DFT results

Q: What does r2SCAN+rVV10 give for Gd,Ce-codoped polar orthorhombic (Pca2_1) Hf0.5Zr0.5O2 with Gd on 12.5% and Ce on 6.25% of the cation sites and compensating vacancies on 3.12% of the O sites (no applied stress, one SQS realization with cell contents Hf13Zr13Gd4Ce2O62) (remark: the polar phase is strongly distorted; a more distorted form of the stress-free polar phase is lower)?
A: The mean Bader charge of Gd is 2.22 e, the mean Bader charge of Hf is 2.72 e, the mean Bader charge of Zr is 2.68 e, the mean Bader charge of Ce is 2.41 e and the mean Bader charge of O is -1.35 e.

Task: estimate the r2SCAN+rVV10 result for the reaction AsH2C(CH3)3(g) → AsHC(CH3)3* + H* (dissociative adsorption) at neighbouring atoms of two dimers in one row (bare Si and bare Si) on otherwise H-covered Si(001) with a (2×1) reconstruction (2.36 nm² supercell) (remark: this method missed its lab check on barriers; no saddle was found; the barrier from the intact adsorbed state is unknown).
Answer: activation barrier (from the start of the path) 0.00 eV

Task: estimate the rev-vdW-DF2 result for an antiparallel bilayer of MoSe2 on WSe2 midway between AbA BaB and AbA CbC stacking (sites lettered from the bottom, anions in capitals, strained to a common lattice) (remark: not checked against measurements).
Answer: electrostatic potential step (vacuum above minus below) -35.0 mV

Task: estimate the HSE06 result for Er-substituted m-phase HfO2 (P21/c) with an Er cation fraction of 6.25% and a compensating O-vacancy fraction of 1.56% (no applied stress, one SQS realization with cell contents Hf30Er2O63) (remark: not checked against measurements).
Answer: shortest edge of the pseudocubic cell 5.159 Å, middle edge of the pseudocubic cell 5.184 Å and longest edge of the pseudocubic cell 5.322 Å